Computed values

With DFT (r2SCAN), we obtain for the 193Ir Mössbauer spectrum of YCoIrSi$_2$ [I$\bar{4}$m2] a quadrupole splitting (QS) at the Ir site of -0.52 mm/s, a principal EFG component V$_{zz}$ at the Ir site of -3.36 ×10²¹ V/m² and an asymmetry parameter η of the Ir EFG tensor of 0.00. Calculations on CrIr2Pd [R-3m] with r2SCAN + spin-orbit coupling yield a magnetic anisotropy constant K of 0.61 MJ/m³ and a MAE of 0.22 meV per magnetic atom. With r2SCAN + spin-orbit coupling, we obtain for CaCu5-type LaNi5 [P6/mmm] an orbital moment of La for a-axis magnetisation of -0.007 Bohr magnetons. With DFT (r2SCAN), we obtain for Ni3RhS6 [R3] a magnetic ordering (Curie) temperature of 224 K, a T$_{MFA}$ of 356 K and a Curie–Weiss temperature of 310 K. Calculations on herbertsmithite (Cu$_3$Zn(OH)$_6$Cl$_2$) (T = 300 K) with DFT (r2SCAN) yield a median relaxation time of heat-carrying phonons of 11 ps. Calculations on CuGaTeSe [R3m] with r2SCAN+rVV10 yield a maximum phonon gap width Δω$_{max}$ of 7 cm⁻¹. With r2SCAN with HSE06 band edges, we obtain for a film of tungsten on InAlAs$_2$ (001) (remark: this method failed a lab check: a barrier's change between two contacts on one III–V crystal; this method failed a lab check: a barrier's change between two nitrides or other such compounds on Si or Ge) a Schottky barrier Φ$_n$ of 0.53 eV and a Schottky barrier Φ$_p$ of 0.83 eV. Calculations on the random-alloy phase of Ge$_x$Rh$_{1-x}$Se (x = 0.875) [Pnma] with r2SCAN+rVV10 (remark: The cell didn't keep the structure that is given, since its layers have bonded to each other (one Rh-Se contact between them has closed from 3.13 to 2.43 Å), so its values are those of a distorted form) yield a formation energy from the elements of -0.18 eV/atom. Calculations on a Bi antisite on the F site (BiF) in Ca$_5$Bi$_3$F [I4/mcm] with hybrid DFT (HSE06) (remark: further charges may be stable) yield an ε(−1/0) − E$_v$ of 0.26 eV and an E$_c$ − ε(−1/0) of 0.17 eV. With r2SCAN+rVV10 shifted to the HSE06 gap, we obtain for Cu$_2$IBr$_3$ [Pm] a 589 nm absorption coefficient due to k-conserving transitions of 49 per μm. Calculations on LaY$_2$Zr [R3m] with DFT (r2SCAN) yield a size of the Zr NMR quadrupolar coupling C$_Q$ of 40.6 MHz and a highest ν$_{NQR}$(Zr) of 12.2 MHz. With r2SCAN + spin-orbit coupling, we obtain for free carriers (electrons) in Mg$_2$Ga$_2$Se$_5$ [P$\bar{3}$m1] (remark: The undoped crystal's own electrons and holes change the coefficient by 10 μV/K or more up to 10¹⁸ per cm³ at 900 K, and the second set's often at heavier doping and lower temperature too. Those values hang on the gap, and on giving electrons and holes the same relaxation time. r2SCAN usually makes a gap too narrow. HSE06 gives these bands a gap of 1.24 eV) a maximum PF/τ at 900 K of 14 ×10¹⁰ W/(m K² s).